DFT results

C$_3$H$_5$AuClN in P2$_1$/m (under 2 GPa pressure) was studied in G0W0+BSE, where its lowest direct exciton binding energy equals 1.187 eV, its optical gap (lowest bright exciton) equals 4.415 eV and its BSE refractive index at 589 nm equals 1.929.